We ran DFT (r2SCAN) on Y2Ti2SiO9 (space group #12) (remark: has imaginary modes) and found that its largest ω_LO among the polar modes is 1135 cm^-1.
We ran r²SCAN+U and HSE06 on Mn3Nb6O11 (space group #164) and found that its largest ω_LO among the polar modes is 689 cm^-1.
We ran DFT (r2SCAN) on monoclinic hafnium oxide (space group #14) and found that its largest ω_LO among the polar modes is 804 cm^-1.
We ran r²SCAN and r²SCAN+rVV10 on CdBeTe2 (space group #33) and found that its largest ω_LO among the polar modes is 465 cm^-1.
When LaPtSbO6 (space group #149) is calculated with DFT (r2SCAN), the largest ω_LO among the polar modes is 685 cm^-1.
We ran DFT (r2SCAN) on Sr2VO3(PO4) (space group #8) and found that its largest ω_LO among the polar modes is 1132 cm^-1.
When Rb3Nb(O2)4 (space group I-42m) is calculated with DFT (r2SCAN), the largest ω_LO among the polar modes is 893 cm^-1.
When Cs2NaMnF6 (space group #139) is calculated with r²SCAN+U and HSE06, the largest ω_LO among the polar modes is 579 cm^-1.
When LiCdPO4 (space group #33) is calculated with DFT (r2SCAN), the largest ω_LO among the polar modes is 1156 cm^-1.
We ran DFT (r2SCAN) on Zn4SeS3 (space group #215) and found that its largest ω_LO among the polar modes is 331 cm^-1.
When Ca2(BO3)Cl (space group P21/c) is calculated with DFT (r2SCAN), the largest ω_LO among the polar modes is 1353 cm^-1.
We ran DFT (r2SCAN) on Ag2Mg2TeO6 (space group #12) and found that its largest ω_LO among the polar modes is 736 cm^-1.
When CsAuO (space group #139) is calculated with r²SCAN and r²SCAN+rVV10, the largest ω_LO among the polar modes is 568 cm^-1.
We ran DFT (r2SCAN) on Ba3Lu4O9 (space group #146) and found that its largest ω_LO among the polar modes is 685 cm^-1.
We ran r²SCAN and HSE06 on SrLa2Cu2O6 (space group #139) and found that its largest ω_LO among the polar modes is 683 cm^-1.
We ran r²SCAN+U and HSE06 on orthorhombic yttrium orthoferrite (space group #62) and found that its largest ω_LO among the polar modes is 673 cm^-1.
We ran DFT (r2SCAN) on KHo(CO3)2 (space group C2/c) and found that its largest ω_LO among the polar modes is 1660 cm^-1.
When Ca4O(PO4)2 (space group P21) is calculated with DFT (r2SCAN), the largest ω_LO among the polar modes is 1138 cm^-1.
We ran r²SCAN and r²SCAN+rVV10 on K2HgSnSe4 (space group I-42m) and found that its largest ω_LO among the polar modes is 253 cm^-1.
We ran r²SCAN+U and HSE06 on BiCoF6 (space group #2) and found that its largest ω_LO among the polar modes is 598 cm^-1.
When CaMg14FeO16 (space group #47) is calculated with r²SCAN+U and HSE06, the largest ω_LO among the polar modes is 724 cm^-1.
When Co3AsO8 (space group #12) is calculated with r²SCAN+U and HSE06, the largest ω_LO among the polar modes is 710 cm^-1.
We ran DFT (r2SCAN) on chalcopyrite zinc germanium nitride and found that its largest ω_LO among the polar modes is 819 cm^-1.
We ran DFT (r2SCAN) on CaBiO3 (space group #146) and found that its largest ω_LO among the polar modes is 604 cm^-1.
When RbPd2F5 (space group #74) is calculated with r²SCAN and HSE06, the largest ω_LO among the polar modes is 574 cm^-1.
We ran DFT (r2SCAN) on samarium metaborate (space group #15) and found that its largest ω_LO among the polar modes is 1577 cm^-1.
When SnP2S6 (space group R3) is calculated with r²SCAN and r²SCAN+rVV10, the largest ω_LO among the polar modes is 597 cm^-1.
We ran r²SCAN and r²SCAN+rVV10 on AgInTeSe (space group #24) and found that its largest ω_LO among the polar modes is 211 cm^-1.
We ran DFT (r2SCAN) on Cd2OS (space group #122) and found that its largest ω_LO among the polar modes is 447 cm^-1.
We ran DFT (r2SCAN) on Ag2HgGeSeS3 (space group Cm) and found that its largest ω_LO among the polar modes is 384 cm^-1.
We ran DFT (r2SCAN) on Mg2Sn3O8 (space group #12) and found that its largest ω_LO among the polar modes is 712 cm^-1.
When TbCuS2 (space group P21/c) is calculated with DFT (r2SCAN), the largest ω_LO among the polar modes is 329 cm^-1.